Calculated properties

[r2SCAN] Cu2InGa4 [C2/m, #12], -1.5% biaxial strain in the (100) plane: mean atomic volume = 16.9 Å³ per atom
[r2SCAN] Ba2Ag4In3Ga [P-4m2, #115], -0.5% uniaxial strain along [110]: electronic DOS in a window of about ±0.2 eV centered on the Fermi energy = 0.642 states/eV per atom, energy difference ΔE with respect to the unstrained lattice = 0.051 meV atom⁻¹, uniaxial stress σ (positive in tension) = -0.112 GPa
[r2SCAN] MoGeO4 [Pmmm, #47]: mean atomic volume = 10.4 Å³ per atom
[GAM] Au2CdGeTe4 [I-42m, #121]: formation energy from the elements = -0.12 eV atom⁻¹
[r2SCAN] Hg7Se6Te [R3m, #160], at 0.5 GPa: volume strain εV = -1.009 %
[MACE-MPA-0 (machine-learned potential)] NbRh2 [I4/mmm]: C44 = 91.08 GPa, polycrystalline Poisson's ratio ν (Hill average) = 0.347, longitudinal wave velocity of the polycrystalline aggregate = 5.457 km s⁻¹, transverse sound velocity vt of the polycrystalline aggregate = 2.638 km s⁻¹, Debye temperature from elastic constants = 354.0 K
[rMS-RPBEl] CoNi3GeSi3 [R3, #146]: electronic DOS in a window of about ±0.2 eV centered on the Fermi energy = 0.332 states/eV per atom
[r2SCAN] In5Ga3N8 [C2/m, #12]: crystallographic density Dx = 8.136 g/cc, mean nearest-neighbour distance = 2.197 Å, unit-cell parameter a = 11.03 Å, lattice parameter b = 6.382 Å, c lattice constant = 5.497 Å, lattice parameter β (conventional cell) = 109.2 °
[r2SCAN+rVV10] C26H18N4Ni [Cmc21, #36], at 4 GPa: theoretical direct gap Eg,dir = 1.266 eV
[TASK] C4H6O2S2 [P-1, #2]: theoretical direct gap Eg,dir = 3.300 eV
[r2SCAN] Li4HfS4 [I-42m, #121]: theoretical E_gap = 3.56 eV
[PBEsol] YAuO2 [P63/mmc, #194], +3% uniaxial strain along [11-20]: theoretical E_gap = 2.48 eV